Simulation summary

B diffusing along a symmetric Σ5 (310)[001] tilt boundary in BCC molybdenum
functional: r2SCAN
remark: this method missed its lab check
migration barrier of the interstitial B (along [001]): 2.20 eV
migration barrier of the interstitial B (along [1-30]): 2.20 eV

B diffusion along the coherent interface of W(001) with TiN(001), periodic interface cell with 1:1 surface cells, 0° between the lattices, TiN strain 5.9% × 5.9%
functional: r2SCAN
remark: this method missed its lab check; an idealized interface
migration barrier of the interstitial B (along [010]): 2.39 eV
migration barrier of the interstitial B (along [-100]): 2.39 eV

diffusion of B along the Rh(111)–Ti(0001) coincidence boundary, 16:13 coincidence cell, rotation angle 13.9°, Ti strained by 1.6% and 1.6%
functional: PBEsol
remark: the same calculation in r2SCAN missed its lab check; an idealized interface
migration barrier of the interstitial B (along [-101]): 1.53 eV
migration barrier of the interstitial B (along [1-21]): 1.53 eV